[optB88-vdW//r2SCAN+rVV10] Co(0001) (clean surface), reaction [C2H3O2]* + Ru(EtCp)2 → EtCp* + [C2H3O2]Ru(EtCp)* (Ru(EtCp)2 = bis(ethylcyclopentadienyl)ruthenium) at a full inhibitor layer of acetic acid (bound by AcOH → C2H3O2* + ½ H2; 6.8 per nm²), simulation cell cross-section 1.47 nm² (remark: not checked against measurements; a surface atom is drawn up, over an unknown barrier; from a constrained structure, not a true saddle): transition-state level, with the zero of energy at the separated reactants = 5.34 eV, E_TS − E_IS, with the adsorbed state as initial state (IS) = 6.14 eV
[transition-state theory on r2SCAN+rVV10] glassy Al2SiO5, reaction Si-O + HF → Si-F + H-O of one molecule with one Si-O bond, for one 1.57 Å Si–O bond chosen for a low-energy transition state, attacked Si bonded to 4 O, leaving O bonded to 1 Si and 1 Al with a bond angle of 121° (remark: not checked against measurements; a learned potential made the glass; other bonds change too; rough, as the saddle's unstable mode wasn't resolved; the attacked bond doesn't fully break; no tunnelling or back reaction): log10 of the pre-exponential factor in s⁻¹ at 25 °C, including the zero-point contribution = 13.2, log10 of the pre-exponential factor in s⁻¹ at 400 °C, including the zero-point contribution = 12.7, log10 of the pre-exponential factor in s⁻¹ at 900 °C, including the zero-point contribution = 12.6
[ωB97X-D3(BJ)] gaseous GeMeF, name: fluoro(methyl)germanium: charge on the Ge atom from Hirshfeld population analysis (HPA) = 0.38 e, sum of Hirshfeld atomic charges over the CH3 ligand = -0.11 e, charge on the F atom from Hirshfeld population analysis (HPA) = -0.27 e
[hybrid DFT (HSE06)] α-quartz silica (space group P3221), substitutional Pt on the Si site (Pt_Si), charge +1, spin 1/2, about C2 symmetry, nucleus: Pt with 4 O at 1.83 to 1.89 Å, part of the defect and with the most spin (remark: transition-metal guests' couplings missed their lab check; the ground state is unsure; much of the isotropic part may be the PAW potential's error; the orbital term is left out, and may be large): average of the three principal values of the ¹⁹⁵Pt hyperfine tensor = -951 MHz